{"compound": "Ag2In2S3Te", "space_group": "C2", "system": "As at the S position (site 2 of 2), 1 in 12", "method": "OFR2", "net spin magnetisation per cell [Bohr magnetons]": 1, "largest single-site spin moment (m_max) [Bohr magnetons]": 0.220}
{"compound": "lutetium oxide bromide (LuOBr)", "system": "Te at the Br position in a sheet, 12.5% Te", "method": "r²SCAN", "remark": "doubtful: the moment doesn't fit the electron count, so bands are partly filled on this k-mesh", "net spin magnetisation per cell [Bohr magnetons]": 0.778, "largest single-site spin moment (m_max) [Bohr magnetons]": 0.484}
{"compound": "double perovskite strontium aluminum niobate", "system": "Y at the Nb position, 1 in 4", "method": "r²SCAN", "remark": "doubtful", "net spin magnetisation per cell [Bohr magnetons]": 1.999}
{"compound": "magnesium selenide (MgSe)", "space_group": "R3m", "system": "I at the Se position (site 3 of 3), 1 in 12", "method": "AK13", "net spin magnetisation per cell [Bohr magnetons]": 1, "largest single-site spin moment (m_max) [Bohr magnetons]": 0.031}
{"compound": "LiLuC2O6", "space_group": "R-3", "system": "Ba at the Lu position, 1 in 4", "method": "optB88-vdW", "net spin magnetisation per cell [Bohr magnetons]": 1, "largest single-site spin moment (m_max) [Bohr magnetons]": 0.060}
{"compound": "molybdic anhydride-II", "space_group": "P21/m", "system": "Mg at the Mo position, 1 in 8", "method": "r2SCAN+rVV10", "net spin magnetisation per cell [Bohr magnetons]": 2, "largest single-site spin moment (m_max) [Bohr magnetons]": 0.709}
{"compound": "cubic rubidium hexafluorotitanate(IV)", "system": "O at the F position, 1 in 24", "method": "LDA", "net spin magnetisation per cell [Bohr magnetons]": 1, "largest single-site spin moment (m_max) [Bohr magnetons]": 0.939}
{"compound": "Sr3Sn2O7", "space_group": "Cmcm", "system": "C at the O position (site 1 of 4), 1 in 14", "method": "BLYP", "net spin magnetisation per cell [Bohr magnetons]": 2, "largest single-site spin moment (m_max) [Bohr magnetons]": 0.806}
{"compound": "cubic perovskite potassium metatantalate", "system": "Y at the Ta position, 1 in 7", "method": "PBEsol", "net spin magnetisation per cell [Bohr magnetons]": 1.999, "largest single-site spin moment (m_max) [Bohr magnetons]": 0.100}
{"compound": "Cd8SSe7", "space_group": "P3m1", "system": "neutral Cd vacancy (site 6 of 8), 48-atom cell", "method": "PBEsol", "remark": "doubtful: the moment doesn't fit the electron count, so bands are partly filled on this k-mesh", "net spin magnetisation per cell [Bohr magnetons]": 0.801, "largest single-site spin moment (m_max) [Bohr magnetons]": 0.093}
{"compound": "In7P6Sb", "space_group": "Cm", "system": "Pb at the In position (site 5 of 7), 1 in 21", "method": "r²SCAN", "remark": "doubtful", "net spin magnetisation per cell [Bohr magnetons]": 0.250, "largest single-site spin moment (m_max) [Bohr magnetons]": 0.049}
{"compound": "MnFe2Al", "space_group": "I4/mmm", "system": "Au at the Fe position, 1 in 16", "method": "LDA", "remark": "doubtful: the moment doesn't fit the electron count, so bands are partly filled on this k-mesh", "net spin magnetisation per cell [Bohr magnetons]": 2.007, "largest single-site spin moment (m_max) [Bohr magnetons]": 2.291}
{"compound": "magnesium boronitride (Mg3BN3)", "space_group": "P63/mmc", "system": "Zr at the Mg position (3-fold site), 1 in 18", "method": "LDA", "remark": "doubtful", "net spin magnetisation per cell [Bohr magnetons]": 0.001}
{"compound": "tetragonal WO3", "space_group": "P4/ncc", "system": "Ni substituting for W, 25% Ni", "method": "r²SCAN", "net spin magnetisation per cell [Bohr magnetons]": 2, "largest single-site spin moment (m_max) [Bohr magnetons]": 0.994}
{"compound": "La3IrO7", "space_group": "Cmcm", "system": "Ru at the Ir position, 1 in 4", "method": "HSE06", "net spin magnetisation per cell [Bohr magnetons]": 9, "largest single-site spin moment (m_max) [Bohr magnetons]": 1.835}
{"compound": "SnGeSi2O8", "space_group": "P2", "system": "vanadium at the Sn position, 1 in 4", "method": "r2SCAN+rVV10", "net spin magnetisation per cell [Bohr magnetons]": 1, "largest single-site spin moment (m_max) [Bohr magnetons]": 0.801}